Calculated properties

calcium peroxide (CaO2) in I4/mmm by r²SCAN+rVV10 → magnetization M 0.0 Bohr magnetons per atom
rhenium aluminum germanide ReAlGe in P4/mmm by r2SCAN → magnetization M 0.0 Bohr magnetons per atom
silver platinum oxide AgPt2O4 in R-3m by r2SCAN → magnetization M 0.0 Bohr magnetons per atom
As3Mn2N4Th4 in I4/mmm by r2SCAN → magnetization M 0.0 Bohr magnetons per atom
YFe2Co3 in P6/mmm by r2SCAN → magnetization M 1.6 Bohr magnetons per atom
F6FeOSb in Imma by r²SCAN+U → magnetization M 0.0 Bohr magnetons per atom
LiLaS2 in I-4m2 by HSE06 → magnetization M 0.0 Bohr magnetons per atom
cesium tin fluoride Cs3SnF5 in Pc by r²SCAN+rVV10 → magnetization M 0.0 Bohr magnetons per atom
aluminum hydroxide (Al(OH)3) in R3c by r2SCAN → magnetization M 0.0 Bohr magnetons per atom
LuMn4Ge2 in P42/mnm by r2SCAN → magnetization M 0.0 Bohr magnetons per atom
lead fluorosilicate (PbSiF6) in R3 by PBE → magnetization M 0.0 Bohr magnetons per atom
scandium gallium sulfide ScGaS2 in R-3m by r2SCAN → magnetization M 0.0 Bohr magnetons per atom
strontium iron ruthenium oxide Sr2FeRuO6 in P-1 by r2SCAN → magnetization M 0.0 Bohr magnetons per atom
silver diphosphide (AgP2) in P2_1/c by HSEsol → magnetization M 0.0 Bohr magnetons per atom
Be(HCO3)(OH) in P2_1 by HSE06 → magnetization M 0.0 Bohr magnetons per atom
hafnium zirconium nitride Hf2ZrN4 in Cmcm by r²SCAN+rVV10 → magnetization M 0.0 Bohr magnetons per atom